[rev-vdW-DF2] Tl2CaSe2 (P-3m1): formation energy = -1.04 eV/atom
[r²SCAN+rVV10] Na12Ag3InCl16 (Im-3m): formation energy = -1.78 eV/atom
[DFT-r2SCAN] Li₂CoN (P3̄m1, no. 164): theoretical density = 3.34 g/cm³, E_coh = 3.55 eV/atom
[DFT-r2SCAN] Ga2SiO3 (P4/n): shear elastic modulus = 19 GPa, tensile modulus = 48 GPa
[DFT-r2SCAN] Cu₁₅Sb₄BTe₂₀ (I4̄, no. 82): formation energy = -0.05 eV/atom
[DFT-r2SCAN] Hf5TiC4 (C2/m): V/N = 14.4 Å³/atom
[DFT-r2SCAN] Mg₂Ti₅C₂N₅ (Immm, no. 71): theoretical density = 4.65 g/cm³, decomposition energy (negative if stable) = 39 meV/atom, E_coh = 6.15 eV/atom, density of states at the Fermi energy = 0.12 per eV per atom
[r²SCAN+rVV10] CsMgScSe2S (P21/m), (001) surface (remark: about 1.6 eV more on a face of like energy): E_vac − E_CBM (semilocal DFT) = 0.66 eV, semilocal ionization energy = 2.84 eV
[DD-RSH-CAM with spin-orbit coupling] Ag₃InF₆ (P4₂/mcm, no. 132): calculated bandgap difference (lowest direct − fundamental, DD-RSH-CAM) = 0.00 eV
[DFT-r2SCAN] Sc₆V₂₄C₂₅ (C2/m, no. 12): V/N = 10.4 Å³/atom
[DFT-r2SCAN] NaLa₄Pd₁₅ (R3̄m, no. 166): magnetic moment per atom = 0.00 Bohr magnetons per atom
[MS2] LaCrN3 (C2/c): magnetic moment per atom = 0.00 Bohr magnetons per atom
[DFT-HSE06] Bi2O3 (I-43d): calculated minimum direct energy gap = 3.93 eV; vs experimental value: Bi2O3 (β, tetragonal, P-421c): band gap = 2.58 eV
[DFT-HSE06] Al₂HfSiSe₄ (P3̄m1, no. 164): calculated minimum direct energy gap = 1.54 eV, calculated SOC-corrected band gap = 0.63 eV, theoretical density = 4.40 g/cm³, decomposition energy (negative if stable) = 34 meV/atom
[DFT-r2SCAN] LiCa₄FePd₁₀O₁₆ (I4̄2m, no. 121): theoretical density = 6.81 g/cm³, decomposition energy (negative if stable) = 39 meV/atom, E_coh = 4.60 eV/atom
[r²SCAN's bands and phonons, by Fröhlich's formula] SrHf(BO₃)₂ (R3̄, no. 148): dimensionless Fröhlich carrier–phonon coupling (greater of αe and αh, r²SCAN phonons) = 5.0